Calculated properties

* CsSi27Sb3 in P-31m, #162: r²SCAN atomic volume 22.9 Å³/atom
* CaZrAs2O8 in I-4m2, #119: r²SCAN+U, scaled to measurement E_em(Mn²⁺) from r²SCAN+U 2.39 eV
* AgZn2InSe4 in I-42m: HSE E_form -0.70 eV atom⁻¹
* InSb-IV in Cmcm, #63, (021)-oriented surface: RPBE surface energy per unit area 0.18 J m-2